| Compound | Space group | Case | Theory | V/N [Å³/atom] |
|---|---|---|---|---|
| Ca2CuMo | Pmma | - | r²SCAN | 27.4 |
| Cd3SeTe2 | Imm2 | - | r2SCAN+rVV10 | 32.4 |
| LaO6Y3 | P1 | spin polarization neglected | r2SCAN+rVV10 | 15.9 |
| Ba5P3Zr2 | P4/mmm | - | r²SCAN | 38.0 |
| C2FeHo | Cc | - | r²SCAN | 12.1 |
| La2O5Pt | P-1 | - | r²SCAN | 15.2 |
| CrFeLaMnN4 | P1 | spin polarization neglected | r²SCAN | 11.7 |
| BiNi3O6 | P-31c | - | r2SCAN+U+rVV10 | 10.7 |
| FeMoO3 | Pnma | - | r2SCAN+U | 12.2 |
| CuSi2W | P21/m | - | r²SCAN | 14.3 |
| Ga2SiS5 | Cmc21 | - | r2SCAN+rVV10 | 21.4 |
| LiPb4MnTa5S11 | R3m | - | r2SCAN+rVV10 | 20.3 |
| Ge2NaS6Sc | C2/c | - | r2SCAN+rVV10 | 21.7 |
| CuLa4Mn3O4P3Te | P4/nmm | - | r²SCAN | 18.8 |
| AlGaSe2Te | Cc | - | r2SCAN+rVV10 | 26.7 |
| CoCuPd2 | P-6m2 | - | r²SCAN | 13.3 |